formula & space group & case & theory & remark & result \\
\hline
MnRhNiGa & F-43m & (110) surface, 8.3 Å film & DFT (r2SCAN) & - & avg. NN distance rNN 2.506 Å; film thickness measured between the outermost atomic centers 6.531 Å; shortest nearest-neighbor distance 2.426 Å \\
(0 0 1)-oriented monoclinic sodium ruthenium bismuth oxide NaRuBi2O6 surface & P2_1/c, no. 14 & 8.0 Å film & hybrid DFT (HSE06) & not the ground state & avg. NN distance rNN 2.016 Å; film thickness measured between the outermost atomic centers 7.534 Å; shortest nearest-neighbor distance 1.797 Å \\
1T-titanium(IV) sulfide & - & isolated sheet, 1 layer & r²SCAN+D3(BJ) & - & avg. NN distance rNN 2.419 Å; height difference Δz between the highest and lowest atoms 2.815 Å; unit-cell edge length a 3.408 Å \\
Zr2CrZn & P4/mmm & (110) surface, 9.2 Å film & DFT (r2SCAN) & - & avg. NN distance rNN 2.757 Å; film thickness measured between the outermost atomic centers 7.178 Å; shortest nearest-neighbor distance 2.717 Å \\
TiAgIn & - & (11-20) film, about 9 Å thick, with Au for the outermost Ag & DFT (PBEsol) & - & avg. NN distance rNN 2.781 Å; height difference Δz between the highest and lowest atoms 7.587 Å; substituent–host nearest-neighbor distance in the film 2.759 Å \\
HfV2O6 & C2/m & (110) surface, 9.7 Å film & hybrid DFT (HSE06) & - & avg. NN distance rNN 1.804 Å; film thickness measured between the outermost atomic centers 8.929 Å; shortest nearest-neighbor distance 1.666 Å \\
rhombohedral IrO3 (iridium trioxide) & R-3c, no. 167 & (11-20) slab, 4.8 Å film & DFT (r2SCAN) & - & avg. NN distance rNN 1.808 Å; film thickness measured between the outermost atomic centers 5.122 Å; shortest nearest-neighbor distance 1.712 Å \\
(0 0 1)-oriented tetragonal intermetallic Fe2Pt surface & I4_1/amd, no. 141 & 22.6 Å film & DFT (PBEsol) & - & avg. NN distance rNN 2.570 Å; film thickness measured between the outermost atomic centers 20.57 Å; shortest nearest-neighbor distance 2.485 Å \\
(1 0 0)-oriented orthorhombic intermetallic TiV5 surface & Cmmm, no. 65 & 4.3 Å film & DFT (r2SCAN) & - & avg. NN distance rNN 2.400 Å; film thickness measured between the outermost atomic centers 2.208 Å; shortest nearest-neighbor distance 2.334 Å \\
(0 1 0)-oriented orthorhombic gallium aluminum sulfide GaAlS3 surface & Pnma, no. 62 & 3.6 Å film & hybrid DFT (HSE06) & - & avg. NN distance rNN 2.212 Å; film thickness measured between the outermost atomic centers 3.176 Å; shortest nearest-neighbor distance 2.194 Å \\
(1 1 0)-oriented orthorhombic potassium iron selenide KFe2Se3 surface & Cmcm, no. 63 & 6.9 Å film & DFT (PBEsol) & - & avg. NN distance rNN 2.410 Å; film thickness measured between the outermost atomic centers 5.598 Å; shortest nearest-neighbor distance 2.227 Å \\
(10-11)-oriented rhombohedral intermetallic Ir2Pd3 surface & R-3m, no. 166 & 9.4 Å film & DFT (r2SCAN) & - & avg. NN distance rNN 2.651 Å; film thickness measured between the outermost atomic centers 8.864 Å; shortest nearest-neighbor distance 2.557 Å \\